Simulation summary

BiGaBa2O6 (Fm-3m) / MACE-MPA-0+D3(BJ) (machine-learned potential) / G_VRH: 62.75 GPa / modulus of elasticity (Hill average): 160.8 GPa / elastic tensor component C11: 189.8 GPa / elastic tensor component C12: 88.73 GPa / elastic tensor component C44: 72.51 GPa / Poisson's ratio from the Hill-averaged bulk and shear moduli: 0.281
AlHfSe (P4/nmm) / DFT-PBEsol / V/N: 18.8 A^3/atom